| Compound | Space group | System | Functional | Computed E_gap [eV] |
|---|---|---|---|---|
| cubic Ir₂VAl | No. 225 | on the lattice of Mn2VAl | PBEsol | 0.00 |
| Ir2Rh4Al3Cd3 | Pmmm | - | r²SCAN+SOC | 0.00 |